First-principles data

We ran PET-OMat-S (machine-learned potential) on In2PAs (P-4m2) (+0.75% biaxial strain in the (001) plane) and found that its ΔE vs. the undeformed cell is 0.738 meV per atom and its ⟨σ_∥⟩ (tension positive) is 0.557 GPa.
When LiBO2 (P21/c) (-0.75% uniaxial strain along [001]) is calculated with GGA-PBEsol, the ΔE vs. the undeformed cell is 0.179 meV per atom and the uniaxial normal stress (compression negative) is -0.298 GPa.
When BiNb2Ge2Sb (P4mm) (-1.6% (100) biaxial strain) is calculated with PET-MAD-S 1.6 (machine-learned potential), the ΔE vs. the undeformed cell is 6.400 meV per atom and the ⟨σ_∥⟩ (tension positive) is -3.362 GPa.
We ran GGA-PBEsol on Sc3Al2N5 (C2/m) (-1.5% (100) biaxial strain) and found that its ΔE vs. the undeformed cell is 7.441 meV per atom and its ⟨σ_∥⟩ (tension positive) is -7.799 GPa.